Computed values

| Formula | Space group | System | Method | Remark | Result |
|---|---|---|---|---|---|
| Co₃Pd₅ | P4/mmm | ε_biax = -1.5% in the (001) plane | PBEsol+DMFT | - | largest lasting moment of a d shell in the paramagnet 1.832 μB; largest instantaneous moment of a d shell 1.974 μB |
| TiTa₂Se₄ | C2/m | - | PBEsol+DMFT | - | largest lasting moment of a d shell in the paramagnet 1.008 μB; largest instantaneous moment of a d shell 1.768 μB; mass enhancement of the quasiparticles 1.910 |
| Hf₄CrC₂Te | P6̄m2 | - | PBEsol+DMFT | - | largest lasting moment of a d shell in the paramagnet 3.667 μB; largest instantaneous moment of a d shell 3.896 μB |
| CoCu | Pmma | external pressure of 20 GPa | PBEsol+DMFT | - | largest lasting moment of a d shell in the paramagnet 0.839 μB; largest instantaneous moment of a d shell 1.569 μB; mass enhancement of the quasiparticles 2.303 |
| HfMn₂As₂ | I4/mmm | - | PBEsol+DMFT | - | largest lasting moment of a d shell in the paramagnet 0.461 μB; largest instantaneous moment of a d shell 1.938 μB; mass enhancement of the quasiparticles 1.471 |
| NbSn2SSe5 | P3m1 | at 3 GPa | PBEsol+DMFT | - | largest lasting moment of a d shell in the paramagnet 0.225 μB; largest instantaneous moment of a d shell 1.718 μB; mass enhancement of the quasiparticles 1.168 |
| Cr₅Co | Cmmm | - | PBEsol+DMFT | not the ground state | largest lasting moment of a d shell in the paramagnet 0.798 μB; largest instantaneous moment of a d shell 2.029 μB; mass enhancement of the quasiparticles 1.829 |
| Sr₂CoB₂O₆ | C2/m | - | PBEsol+DMFT | - | largest lasting moment of a d shell in the paramagnet 2.869 μB; largest instantaneous moment of a d shell 2.893 μB |